DFT results

Pd8Zn2P [P4/mmm, tetragonal], neutral P-site vacancy, supercell of 44 atoms / r2SCAN+D3(BJ)-ATM / electronic DOS in a window of about ±0.4 eV centered on the Fermi energy 0.699 states/eV per atom
CrCuAl [P4/nmm, tetragonal], (001) surface plane, slab thickness = 8.4 Å / SevenNet-l3i5 (machine-learned potential) / surface energy γ 1.51 J m-2
SrCuO2 [Cmmm, orthorhombic] / HSE12s+SOC / theoretical bandgap 0.00 eV; vs measured: SrCuO2 (phase not stated): optical gap 1.8 eV
Ni2GeO4 [Fd-3m], Rh substituting for Ge, 1 in 4 / r2SCAN meta-GGA / net μ_spin per cell 15 μ_B / largest atomic spin magnetic moment 1.643 μ_B
Au2AgIn2Sn [P-4m2, tetragonal] / DFT-LDA (remark: doubtful) / electronic DOS in a window of about ±0.4 eV centered on the Fermi energy 0.393 states/eV per atom
rock salt NdN, (110) surface plane, slab thickness = 3.5 Å / PBEsol+SOC / magnetic moment per atom 1.48 μB per atom
Bi4Sb2Se9 [P-1, triclinic] / PET-OMat-S+D3(BJ) (machine-learned potential) / volume per atom 27.7 Å³ per atom
Hg5S3Se2 [C2], (100) surface, 9.5 Å film / r2SCAN meta-GGA (remark: doubtful: it includes the strain energy of another functional's geometry) / surface energy γ 0.27 J m-2